Within PET-OMat-S (machine-learned potential), the (10-10) face of trigonal Mg6PtAg2 (space group P-3m1) (thickness t = 16.2 Å) (remark: doubtful: the cells may differ in a second way, such as a distortion that only some of them made, so their differences needn't come from the stated change) is found to have a surface energy of 0.8 J/m². The (10-11) face of hexagonal yttrium disilicide (thickness t = 10.4 Å) was studied in HISS (remark: doubtful: it includes the strain energy of another functional's geometry), where its surface energy equals 0.6 J/m². Within WC, the (110) face of orthorhombic Rb2Ni3S4 (space group Fmmm) (thickness t = 7.5 Å) (remark: doubtful: it includes the strain energy of another functional's geometry) is found to have a surface energy of 0.9 J/m². The (001) face of tetragonal ZnSb2 (space group P43212) (thickness t = 10.5 Å) was studied in DFT-LDA (remark: doubtful: it includes the strain energy of another functional's geometry), where its surface energy equals 0.4 J/m². Within GGA-PBEsol, the (110) face of cubic ScZrNi2 (space group Fm-3m) (thickness t = 4.5 Å) is found to have a surface energy of 1.4 J/m². Within EAM (force field), the (001) face of orthorhombic Pd4Au5 (space group Immm) (thickness t = 11.9 Å) is found to have a surface energy of 1.3 J/m². The (110) face of tetragonal Ir5Pt (space group P4/mmm) (thickness t = 7.7 Å) was studied in HISS (remark: doubtful: it includes the strain energy of another functional's geometry), where its surface energy equals 3.5 J/m². Within rVV10, the (11-20) face of rhombohedral MgSn2As2 (space group R-3m) (thickness t = 4.0 Å) is found to have a surface energy of 0.6 J/m². Within MS-B86bl, the (10-10) face of trigonal Sr2CdO3 (space group P-3m1) (thickness t = 12.3 Å) (remark: doubtful: it includes the strain energy of another functional's geometry) is found to have a surface energy of 1.1 J/m². Within r²SCAN+rVV10, the (001) surface of BaNiGa2 (space group Cmcm) (3.5 Å film) (remark: doubtful: it includes the strain energy of another functional's geometry) is found to have a surface energy of 1.2 J/m². The (010) surface of Ag2HgGeS3Te (space group Cm) (8.0 Å film) was studied in GGA-PBEsol, where its surface energy equals 0.3 J/m². Within r²SCAN+D3(BJ)-ATM, the (11-20) face of hexagonal ZrCuGa (space group P-6m2) (thickness t = 10.4 Å) (remark: doubtful: it includes the strain energy of another functional's geometry) is found to have a surface energy of 2.3 J/m².